Tc4VSi3(321) slab (I4/mcm) / r2SCAN / surface energy per unit area: 2.40 J/m^2